Computed values

At the RPBE on r2SCAN geometries level, vacancy-mediated platinum diffusion in ScAl in Pm-3m (substitutional on the Al site, paired with an Al vacancy, chemical potentials limited by the elemental phases or spontaneous vacancy formation, competing compounds neglected) (remark: the same calculation in r2SCAN missed its lab check; the whole cell distorts, so it may depend on the cell's size; an upper bound; diffusion in real samples may be far faster) shows a Sc-rich activation energy for diffusion via equilibrium vacancies of 2.55 eV and an Al-rich activation energy for diffusion via equilibrium vacancies of 3.42 eV.

At the r2SCAN+rVV10 level, a free-standing (110) film of 4 cation layers cut from rutile (P42/mnm) SnO2 (2×1 cell, with 2 NH3 taken up on each face per 43 Å² cell) (remark: the same calculation in HSE06 missed its lab check; sensitive to the arrangement of H; the k-mesh can miss a band edge) shows an ionization energy (IE) from the bulk VBM to the mean vacuum level of the two faces of 5.59 eV.

At the optB88-vdW//rev-vdW-DF2 level, acetylacetonate loss Rh(acac)(CO)2* → Rh(CO)2* + acac* over Rh(111) carrying a preadsorbed Al layer of 11.4 per nm² (1.57 nm² cell, acac: acetylacetonate) (remark: the same calculation in rev-vdW-DF2 missed its lab check on clean surfaces' barriers; the layer has a lower arrangement that the search missed; the barrier may be far too high, as the path may not begin at the reactant's lowest pose; the surface itself rearranges; the layer rearranges into a higher form than its reference, and a lower one may exist; the search may have missed a lower arrangement of the layer) shows an energy of the activated complex relative to the reactant in the gas phase of -3.84 eV.

According to RPBE at r2SCAN's lattice, the H(i)-Sc(Hf) complex in hafnium dioxide (HfO2) in Pca2_1 (charge 0, C1 symmetry, local vibrational mode: the highest of 3, mainly a stretch of O-H) has a harmonic frequency ω of 3533 cm^-1.

At the optB86b-vdW on r2SCAN geometries level, the Ti(Al) defect in OsAl in Pm-3m (rich limits from the elemental reference phases or the onset of spontaneous vacancy formation, neglecting secondary compound phases) (remark: not checked against measurements) shows a Ti impurity formation energy in the Os-rich limit, referenced to bulk Ti of -1.67 eV and a Ti impurity formation energy in the Al-rich limit, referenced to bulk Ti of -0.93 eV.

At the rev-vdW-DF2 level, Ni(CH2CHCH2)2* + H* → Ni(CH2CHCH2)* + CH3CHCH2* on Al/Ni-terminated NiAl(110) with 10.7 H·nm⁻² preadsorbed (surface cell area 0.94 nm²) (remark: this method missed its lab check on clean surfaces' barriers; the layer rearranges into a higher form than its reference, and a lower one may exist; the clean surface was searched harder than the layer) shows a TS energy shift, covered minus clean surface, gas-referenced of 0.88 eV.

According to PBEsol, the band of the antisymmetric C-H stretch of CH3 bonded to N (the lower in wavenumber of 2 such; 2 modes per cell) at the reacting site before the step (O)2Hf(NEtMe)2* + H2O → (O)2Hf(NEtMe)(OH)* + HNEtMe (earlier: Hf(NEtMe)4 binds at O-H and loses NEtMe as HNEtMe, then the grafted group loses NEtMe as HNEtMe to another O-H) on amorphous SiO2 with 4.1 OH per nm² (1.5 nm² cell) (remark: not checked against measurements; one small patch, and a learned potential made the glass) has an IR intensity per cell with the field normal to the surface of 4.0 km/mol.

At the rev-vdW-DF2 level, adsorbed Si3H8 on the Si-terminated tetragonal-phase MoSi2(112) slab with a preadsorbed N(CH3)2 coverage of 4.0 nm⁻² (surface cell area 1.24 nm²) shows a largest Si-H bond length inside the adsorbate of 1.50 angstrom and an intra-adsorbate Si–Si bond length of 2.35 angstrom.

According to TASK, H interstitial near the o-HfO2(100)/a-Al2O3 interface (distance to interface 1 = 0.2 Å, in a-Al2O3, CN(O) = 1 at q = +1, CN(Al) = 2 at q = -1) (remark: one site in one model; a metastable level in HSE06; the H stays a proton, with its electrons on the stack's own atoms; its depth differs with its charge; the same calculation in HSE06 missed its lab check) has a (0/-1) charge transition level above the VBM of orthorhombic HfO2 of 1.68 eV.

According to RPBE, Sn at the bcc W Σ5 (210)[001] symmetric tilt GB (one segregated atom for every 0.90 nm² of boundary) (remark: only its sign in r2SCAN was checked against measurements) has an effect of solute on work of separation, per solute atom, Rice-Wang (positive = cohesion-enhancing, negative = embrittling), ground-state solute site on either fracture surface of -2.74 eV.

According to detailed balance with unit sticking on rev-vdW-DF2, Al(CH3)2Cp adsorbed on Al-terminated Ni2Al3(10-11) (remark: this method missed its lab check on binding energies; an adsorbate's ring lies on the surface, and has nearly left its metal) has a log10 of the thermal desorption rate constant k_des in s⁻¹ at 200 °C of 0.0, a log10 of the thermal desorption rate constant k_des in s⁻¹ at 300 °C of 3.6 and a log10 of the thermal desorption rate constant k_des in s⁻¹ at 400 °C of 6.0.

According to r2SCAN+rVV10, the reaction NH3(g) + CH3* → NH2* + CH4(g) (exchange with a surface group; the molecule's H atom bonds to the surface group's C atom, and the rest of the molecule stays on the surface) at a surface In atom on otherwise bare InN(11-20) (with an H-terminated N neighbour, 1.40 nm² supercell) (remark: not checked against measurements) has an adsorption energy before reaction (negative if bound) of -1.59 eV, an overall reaction energy, from separated reactants to separated products of -0.17 eV, a ΔE_rxn from the separated reactants to the adsorbed products, prior to desorption of -0.37 eV and a desorption energy of the volatile product of 0.20 eV.

According to HSE06 on r2SCAN geometries, the recoil ejection of F from the surface of monolayer MoS2 with F substituting for S at 1.4 per nm² (F recoil perpendicular to and away from the surface, site 0.27 Å below the outermost atom, 3 F–Mo surface bonds, cell area 1.40 nm², 0 K) (remark: not checked against measurements) has a single-point removal energy of neutral F with no geometry optimization of 4.11 eV.

At the rev-vdW-DF2 level, Ir(C2H4)2(acac) adsorbed on Ir(100) (acac: acetylacetonate) (remark: this method missed its lab check on binding energies) shows a harmonic Gibbs free energy of adsorption at 10 Pa and 200 °C of -2.08 eV, a harmonic Gibbs free energy of adsorption at 10 Pa and 300 °C of -1.74 eV and a harmonic Gibbs free energy of adsorption at 10 Pa and 400 °C of -1.42 eV.

According to PBEsol ΔSCF on r2SCAN+rVV10 geometries, a C atom (bonded to H and 2 C, and to Cu of the surface; one of 3 alike) of intact adsorbed (1,3-cyclohexadiene)(methylcyclopentadienyl)iridium on clean (111) surface of copper (adsorbate coverage of 0.67 per nm²) (remark: its lab check passed, but had no case like this; partly dissociated, with a bond stretched by over 18%) has a C 1s core-level binding energy (CLBE, Fermi-level reference, aligned to one measured peak) of 284.01 eV.

According to r2SCAN+rVV10//rev-vdW-DF2, the reaction (CH3)2NNH2* → N(CH3)2* + NH2* on Ru(0001) precovered with 1.3 cod per nm² (1.59 nm² cell, cod: 1,5-cyclooctadiene) (remark: the same calculation in rev-vdW-DF2 missed its lab check on clean surfaces' barriers) has an activation energy (Ea) relative to the adsorbed reactant state of 0.38 eV.

According to r2SCAN ΔSCF on r2SCAN+rVV10 geometries, an Al atom (in C4H10Al; bonded to 2 C, and to 2 O of the surface) of reacted AlEt3 (split into C4H10Al (on O) and C2H5 (on Zn)) on hydroxylated wurtzite ZnO(0001), with 5.6 bridging OH per nm² (coverage 0.92 per nm²) (remark: not checked against measurements; the slab has an unscreened polarization field; other products may be lower) has a shift in Al 2p3/2 binding energy from that of Al bonded to 3 C in triethylaluminium vapour of -2.51 eV, an initial-state part of the Al 2p3/2 shift (relative to Al bonded to 3 C in gaseous AlEt3) of -1.37 eV and a final-state (screening) part of the Al 2p3/2 shift (relative to Al bonded to 3 C in gaseous AlEt3) of -1.14 eV.

According to HSE06 on r2SCAN geometries, an O atom (bonded to 2 Ga and 2 Zn at 1.84 to 2.14 Å) in amorphous InGaZnO4 (cooled at 3 K/ps) (defect-free, quenched sample 6) (remark: such values missed their lab check; a learned potential made the glass; the sign means little, as η is near 1) has a ¹⁷O quadrupole coupling C_Q (eQV_zz/h) of -1.97 MHz.

At the r2SCAN on r2SCAN+rVV10 geometries level, γ-InSe (R3m) with P on 2% of the Se sites (3.4×10²⁰ cm⁻³) (bulk layered crystal, periodic array of neutral dopants, site beside 3 In (in its layer's lower half, along z), at the undoped r2SCAN+rVV10 lattice, site symmetry 3m, no spin-orbit coupling) (remark: not checked against measurements; another form is close in energy, and other methods may prefer it) shows a valence band maximum relative to the Fermi level of 0.211 eV and a depth of the Fermi level below the CBM of 0.970 eV.

At the r2SCAN+rVV10 level, the reaction Si-O + HCl → Si-Cl + H-O of one molecule with one Si-O bond in glassy Hf2Si2O5N2 (1.58 Å Si–O bond, the one site taken for a low TS, attacked Si neighbours 4 O, leaving O neighbours 1 Si and 1 Hf, 139° to the bond, FS) (remark: a learned potential made the glass; other bonds change too; the molecule splits at another bond first; the attacked bond doesn't fully break) shows a distance of the departing oxygen atom from the attacked silicon atom of 1.78 angstrom, a Si–Cl_mol distance at the attacked Si of 2.23 angstrom, a Cl(molecule)–H(transferred) distance of 2.76 angstrom and an O(leaving)–H(transferred) distance of 0.97 angstrom.

At the DD-r2SCAN level, the Re(Ti) defect in rutile titania in P4_2/mnm (total magnetization (μB): 0 for q = +3, 1 for q = +2) (remark: depends on the cell's size; such barriers missed their lab check, and real ones can be far lower) shows a Marcus barrier for electron capture in charge state +3 of 0.09 eV.

At the HSE06 level, the Sr(Ga) defect in hexagonal gallium(III) nitride (charge +1, spin 1, about Cs symmetry, nucleus: Sr with 5 N at 2.30 to 3.00 Å, part of the defect, 2.34 Å from the atom with the most spin) (remark: the sign means little, as η is near 1) shows an electric quadrupole coupling constant of strontium-87 of 59.0 MHz and an asymmetry parameter of the electric-field-gradient (EFG) tensor of 1.

According to transition-state theory on HSE06-D3(BJ)//r2SCAN+rVV10, the ligand transfer F* + HBr → Br* + HF, which hands Br to a top Al atom (originally bonded to 6 F) on α-AlF3(01-12) at its sixfold site (1.92 nm² cell) (remark: r2SCAN+rVV10 missed its lab check on barriers; a higher saddle may lie on the way; a lower path may exist) has a common logarithm of the reaction frequency per free site in s⁻¹ at 150 °C, gas supplied at 1 Torr of -2.3, a common logarithm of the reaction frequency per free site in s⁻¹ at 250 °C, gas supplied at 1 Torr of -1.5, a common logarithm of the reaction frequency per free site in s⁻¹ at 350 °C, gas supplied at 1 Torr of -0.9, a log10 k (k in s⁻¹) at 150 °C, starting from the adsorbed state of -1.9, a log10 k (k in s⁻¹) at 250 °C, starting from the adsorbed state of 1.0 and a log10 k (k in s⁻¹) at 350 °C, starting from the adsorbed state of 3.0.

At the optB86b-vdW on r2SCAN geometries level, the Cd(N) defect in titanium mononitride (TiN) in Fm-3m (rich limits from the elemental reference phases or the onset of spontaneous vacancy formation, neglecting secondary compound phases) (remark: not checked against measurements) shows a Cd impurity formation energy in the Ti-rich limit, referenced to bulk Cd of 7.11 eV and a Cd impurity formation energy in the N-rich limit, referenced to bulk Cd of 9.63 eV.